At the r2SCAN meta-GGA level, Zn$_{4}$InGaO$_{7}$ [P6$_{3}$/mmc, no. 194] ((0001) plane strained biaxially by -1.2%) shows a strain normal to the (0001) plane of 1.045 %.

At the r2SCAN meta-GGA level, LaHfNbO$_{6}$ [P-31c, no. 163] ((0001) plane strained biaxially by +1%) shows a strain normal to the (0001) plane of -1.249 %.

According to r2SCAN meta-GGA, Y$_{3}$As$_{2}$Bi [P-3m1, no. 164] ((0001) plane strained biaxially by -0.8%) has a strain normal to the (0001) plane of 0.634 %.

At the HSE06 hybrid DFT level, In$_{2}$Al$_{3}$As$_{2}$Sb$_{3}$ [R3m, no. 160] ((0001) plane strained biaxially by -3%) shows a strain normal to the (0001) plane of 1.682 %.

At the r2SCAN+D3(BJ) level, MgTe [R-3m] (-0.5% biaxial strain in the (0001) plane) shows a strain normal to the (0001) plane of 0.277 %.

At the r2SCAN meta-GGA level, CaHOF [R3m, no. 160] ((0001) plane strained biaxially by +0.8%) shows a strain normal to the (0001) plane of -0.489 %.

According to r2SCAN meta-GGA, YPdP [P6$_{3}$/mmc, no. 194] ((0001) plane strained biaxially by +3%) has a strain normal to the (0001) plane of -2.799 %.

According to r2SCAN meta-GGA, Sr$_{3}$TiAl$_{2}$O$_{9}$ [P-3m1, no. 164] ((0001) plane strained biaxially by +1%) has a strain normal to the (0001) plane of -0.612 %.

At the r2SCAN meta-GGA level, In3Ga2P4Sb [R3m] (+1.6% biaxial strain in the (0001) plane) shows a strain normal to the (0001) plane of -0.792 %.

According to r2SCAN meta-GGA, BaPdZn2 [R-3m] (+3.6% biaxial strain in the (0001) plane) has a strain normal to the (0001) plane of -2.078 %.

According to r2SCAN meta-GGA, Sn7Ge4Si [P3m1] (+2.4% biaxial strain in the (0001) plane) has a strain normal to the (0001) plane of -1.171 %.

At the r2SCAN meta-GGA level, GaAl$_{3}$BP$_{5}$ [R3m, no. 160] ((0001) plane strained biaxially by -2%) shows a strain normal to the (0001) plane of 0.931 %.

According to r2SCAN meta-GGA, InCdGaF$_{6}$ [P312, no. 149] ((0001) plane strained biaxially by +2.4%) has a strain normal to the (0001) plane of -4.306 %.

According to r2SCAN meta-GGA, LaCoPoO$_{6}$ [P312, no. 149] ((0001) plane strained biaxially by +1.5%) has a strain normal to the (0001) plane of -1.589 %.

At the r2SCAN+D3(BJ) level, ZrSn$_{2}$S$_{3}$Se$_{3}$ [P3m1, no. 156] ((0001) plane strained biaxially by -0.5%) shows a strain normal to the (0001) plane of 0.313 %.

According to r2SCAN meta-GGA, KInC$_{2}$O$_{6}$ [R-3, no. 148] ((0001) plane strained biaxially by +1.6%) has a strain normal to the (0001) plane of -2.394 %.

At the r2SCAN meta-GGA level, CdHg$_{2}$Zn$_{2}$Se$_{5}$ [R3m, no. 160] ((0001) plane strained biaxially by +1.2%) shows a strain normal to the (0001) plane of -0.931 %.

According to r2SCAN+rVV10, HfTe$_{2}$ [P6$_{3}$mc, no. 186] ((0001) plane strained biaxially by +2%) has a strain normal to the (0001) plane of -1.108 %.

At the r2SCAN meta-GGA level, Sc$_{2}$TeS [P6$_{3}$/mmc, no. 194] ((0001) plane strained biaxially by -2.4%) shows a strain normal to the (0001) plane of 1.907 %.

At the HSE06 hybrid DFT level, Ba$_{3}$Sb$_{2}$O$_{8}$ [R-3m, no. 166] ((0001) plane strained biaxially by -2.4%) shows a strain normal to the (0001) plane of 1.587 %.

According to HSE06 hybrid DFT, InGaBP$_{3}$ [P3m1, no. 156] ((0001) plane strained biaxially by -1%) has a strain normal to the (0001) plane of 0.419 %.

According to r2SCAN meta-GGA, GaAlAs$_{2}$ [P3m1, no. 156] ((0001) plane strained biaxially by +1%) has a strain normal to the (0001) plane of -0.374 %.

According to r2SCAN meta-GGA, Ba$_{2}$GaAl [R3m, no. 160] ((0001) plane strained biaxially by +1.5%) has a strain normal to the (0001) plane of -0.289 %.

At the HSE06 hybrid DFT level, 3R-LaCuO$_{2}$ ((0001) plane strained biaxially by -2.4%) shows a strain normal to the (0001) plane of 1.773 %.